Simulation summary

| formula | space group | case | method | mean lattice thermal conductivity at 300 K by the Boltzmann equation in PBEsol [W/(m K)] | lattice thermal conductivity in its worst direction at 300 K by the Boltzmann equation in PBEsol [W/(m K)] | ratio of the best direction's lattice thermal conductivity to the worst's at 300 K by the Boltzmann equation in PBEsol | mean width of the phonons, as a share of their frequency, at 300 K by the Boltzmann equation in PBEsol [%] | share of the lattice thermal conductivity that is tunnelling between modes at 300 K by the Boltzmann equation in PBEsol [%] |
|---|---|---|---|---|---|---|---|---|
| GaAgTeS | Cc | temperature: 300 | Boltzmann equation in PBEsol | 1.34 | 1.21 | 1.29 | 2.93 | 5.61 |